Simulation summary

Within r2SCAN with the coupling to phonons, Ta2NbC3 [Immm] is found to have a r2SCAN Sommerfeld coefficient of 7.87 mJ/(mol K²).